DFT results

* MgPbSnS3 in P3m1: PBEsol (remark: without LO-TO splitting) highest Γ-point phonon frequency 275 cm-1
* hexagonal Sc2GeTe in P6_3/mmc: MACE-MPA-0 (machine-learned potential) (remark: without LO-TO splitting) highest Γ-point phonon frequency 246 cm-1